Simulation summary

At the PBE level, CsScSn$_{2}$S$_{6}$ (space group #193) shows a crystal density of 3.20 g/cm3, an E$_{hull}$ (compound itself excluded from the hull) of -25 meV/atom and a cohesive energy of the solid of 3.93 eV/atom.
According to PBE, MgPd2Bi (space group Fm-3m) has a crystal density of 9.80 g/cm3, an E$_{hull}$ (compound itself excluded from the hull) of 44 meV/atom, a cohesive energy of the solid of 3.34 eV/atom and a N(E$_{F}$) of 0.32 per eV per atom.
At the PBE level, FeHf$_{2}$O$_{5}$ (space group #63) shows a crystal density of 7.45 g/cm3 and a cohesive energy of the solid of 6.92 eV/atom.
At the r2SCAN level, NaCuF4 (space group Cmc21) shows a crystal density of 3.66 g/cm3, an E$_{hull}$ (compound itself excluded from the hull) of -17 meV/atom and a cohesive energy of the solid of 3.57 eV/atom.
At the r²SCAN+rVV10 level, KFeSb2 (space group Pmma) shows a crystal density of 4.83 g/cm3, an E$_{hull}$ (compound itself excluded from the hull) of 110 meV/atom, a cohesive energy of the solid of 3.04 eV/atom and a N(E$_{F}$) of 0.30 per eV per atom.
According to r2SCAN, TaV$_{2}$C$_{2}$P (space group #194) has a crystal density of 8.41 g/cm3, an E$_{hull}$ (compound itself excluded from the hull) of 29 meV/atom, a cohesive energy of the solid of 6.71 eV/atom and a N(E$_{F}$) of 0.53 per eV per atom.
According to r²SCAN+rVV10, Cs2SrBr2Cl2 (space group I212121) has a crystal density of 3.84 g/cm3, an E$_{hull}$ (compound itself excluded from the hull) of 87 meV/atom and a cohesive energy of the solid of 3.65 eV/atom.
At the r2SCAN level, Mn(OH)$_{3}$·H$_{2}$O (space group #7) shows a crystal density of 2.88 g/cm3, an E$_{hull}$ (compound itself excluded from the hull) of 49 meV/atom and a cohesive energy of the solid of 3.89 eV/atom.
At the r2SCAN level, Lu$_{2}$B$_{4}$O$_{8}$(C$_{2}$O$_{4}$) (space group #5) shows a crystal density of 4.34 g/cm3, an E$_{hull}$ (compound itself excluded from the hull) of 107 meV/atom and a cohesive energy of the solid of 6.66 eV/atom.
According to r²SCAN+U, AgCuNiF$_{6}$ (space group #146) has a crystal density of 5.11 g/cm3 and an E$_{hull}$ (compound itself excluded from the hull) of 46 meV/atom.
At the r2SCAN level, PtAl (space group I4/m) shows a crystal density of 11.15 g/cm3, a cohesive energy of the solid of 5.43 eV/atom and a N(E$_{F}$) of 0.264 per eV per atom. Measurements on PtAl (P213) find a density of 12.8 g/cm³ (X-ray).
At the r2SCAN level, Lu2CdTiO6 (space group R3) shows a crystal density of 7.88 g/cm3, an E$_{hull}$ (compound itself excluded from the hull) of 40 meV/atom and a cohesive energy of the solid of 6.29 eV/atom.
According to LAK, KMgAlP$_{2}$ (space group #119) has a crystal density of 2.15 g/cm3 and an E$_{hull}$ (compound itself excluded from the hull) of 33 meV/atom.
According to r2SCAN, NaLi(O2)2 (space group C2) has a crystal density of 2.27 g/cm3, an E$_{hull}$ (compound itself excluded from the hull) of 61 meV/atom and a cohesive energy of the solid of 3.22 eV/atom.
At the r2SCAN level, cubic KBH$_{4}$ (space group #216) shows a crystal density of 1.23 g/cm3, an E$_{hull}$ (compound itself excluded from the hull) of 6 meV/atom and a cohesive energy of the solid of 3.18 eV/atom. Measurements on it find a density of 1.178 g/cm³ (cubic).
At the PBE level, KBF$_{4}$ (space group #88) shows a crystal density of 2.38 g/cm3, an E$_{hull}$ (compound itself excluded from the hull) of 12 meV/atom and a cohesive energy of the solid of 4.97 eV/atom. In experiments on KBF4 (orthorhombic, Pnma), the density is 2.498 g/cm³ (293 K).
At the r2SCAN level, Sr$_{12}$(O$_{2}$)$_{13}$ (space group #2) shows a crystal density of 4.33 g/cm3, an E$_{hull}$ (compound itself excluded from the hull) of 34 meV/atom and a cohesive energy of the solid of 4.47 eV/atom.
At the r2SCAN level, β-PdH shows a crystal density of 10.34 g/cm3, a cohesive energy of the solid of 3.28 eV/atom and a N(E$_{F}$) of 0.224 per eV per atom. When it is measured, the cohesive energy is 3.29 eV per atom.
According to r2SCAN, soluble anhydrite (CaSO$_{4}$) (space group #180) has a crystal density of 2.55 g/cm3, an E$_{hull}$ (compound itself excluded from the hull) of 13 meV/atom and a cohesive energy of the solid of 5.11 eV/atom. When it is measured, the density is 2.48 g/cm³ (β-CaSO4 III (soluble anhydrite)). When CaSO4 (Cmcm) is measured, the cohesive energy is 2887.8 kJ/mol (298.15 K, enthalpy of atomisation at 298 K).
At the HSE06 level, Li$_{2}$AgP (space group #194) shows a crystal density of 4.07 g/cm3.
At the PBE level, YCu3S3 (space group R-3) shows a crystal density of 5.02 g/cm3, an E$_{hull}$ (compound itself excluded from the hull) of -3 meV/atom and a cohesive energy of the solid of 4.28 eV/atom. When YCu3S3 (trigonal, P-3) is measured, the density is 4.9 g/cm³ (X-ray).
At the r2SCAN level, Li$_{2}$Ni$_{3}$Ge (space group #166) shows a crystal density of 5.76 g/cm3, an E$_{hull}$ (compound itself excluded from the hull) of 19 meV/atom, a cohesive energy of the solid of 3.72 eV/atom and a N(E$_{F}$) of 0.44 per eV per atom.
According to r2SCAN, FeNiBe$_{4}$ (space group #123) has a crystal density of 4.78 g/cm3, an E$_{hull}$ (compound itself excluded from the hull) of 95 meV/atom, a cohesive energy of the solid of 4.28 eV/atom and a N(E$_{F}$) of 0.26 per eV per atom.
At the r2SCAN level, KNaSiF$_{6}$ (space group #129) shows a crystal density of 2.62 g/cm3, an E$_{hull}$ (compound itself excluded from the hull) of 12 meV/atom and a cohesive energy of the solid of 4.69 eV/atom.